Calculated properties

Q: What does transition-state theory on r2SCAN+rVV10 give for the reaction RuCp2 → Ru(C5H5)* + C5H5* (RuCp2 = bis(cyclopentadienyl)ruthenium) on wz-CoO(0001) with 5.7 bridging OH nm⁻², as a model of the native oxide on cobalt (1.40 nm² surface unit cell, gas-phase pressure of 10 Pa) (remark: this method missed its lab check on sticking probabilities; a lower path may exist; the product can fall back, so it assumes a further step that takes 1 s; the saddle covers only part of the step; with estimated vibrations)?
A: The base-10 logarithm of the per-site net rate in s⁻¹ at 150 °C, assuming no competing reactions is -19.4, the base-10 logarithm of the per-site net rate in s⁻¹ at 250 °C, assuming no competing reactions is -18.2, the base-10 logarithm of the per-site net rate in s⁻¹ at 350 °C, assuming no competing reactions is -17.4 and the base-10 logarithm of the per-site net rate in s⁻¹ at 450 °C, assuming no competing reactions is -16.8.

Task: estimate the harmonic transition-state theory on RPBE//rev-vdW-DF2 result for the reaction AlH2* + CuCl* → AlH2Cl* + Cu* on Cu(111) (remark: the saddle is only one stage's, and another may be higher; a lower minimum lies just before the saddle; DFT didn't follow the whole path).
Answer: log10 of the forward rate constant in s⁻¹ at 200 °C, per site at unit coverages 13.0, log10 of the forward rate constant in s⁻¹ at 300 °C, per site at unit coverages 13.1 and log10 of the forward rate constant in s⁻¹ at 400 °C, per site at unit coverages 13.1